Computed values

[r2SCAN] AuFe4Nb (space group F-43m): formation energy = -0.03 eV/atom
[MACE-MPA-0 (machine-learned potential)] GaIn2N3 (space group P3m1): formation energy = -0.08 eV/atom
[WC] AuSr2O2Br (space group R-3m) (remark: doubtful: it includes the strain energy of another functional's geometry): formation energy = -2.16 eV/atom
[PBEsol] Pd2Cl3F5 (space group Cm): formation energy = -0.85 eV/atom
[r2SCAN] Cs3SO4Br (space group P-43m): formation energy = -1.87 eV/atom
[MACE-MPA-0 (machine-learned potential)] Ga2CuPd (space group P4/mmm): formation energy = -0.28 eV/atom
[PBEsol] Sn2Te5 (space group C2/m): formation energy = -0.09 eV/atom
[optB88-vdW] CdNa2KH5 (space group Immm) (remark: doubtful: it includes the strain energy of another functional's geometry): formation energy = -0.14 eV/atom
[r2SCAN+D3(BJ)-ATM] LiAg4F5 (space group I4/m): formation energy = -1.54 eV/atom
[PET-MAD-S 1.6 (machine-learned potential)] GaCs2F5 (space group P4/mmm): formation energy = -3.07 eV/atom
[rSCAN] Al3CuRh2 (space group P-3m1): formation energy = -0.82 eV/atom
[LDA] AgTiZr (space group P4/nmm) (remark: doubtful: it includes the strain energy of another functional's geometry): formation energy = -0.09 eV/atom
[LDA] HfTiZrS6 (space group Cm) (remark: doubtful: it includes the strain energy of another functional's geometry): formation energy = -1.58 eV/atom
[SevenNet-l3i5 (machine-learned potential)] Al9Y2La (space group R-3m): formation energy = -0.43 eV/atom
[PBEsol] MgCaSrTe3 (space group C2/c): formation energy = -1.37 eV/atom
[WC] Sc2SbAsSe6 (space group Pm): formation energy = -0.93 eV/atom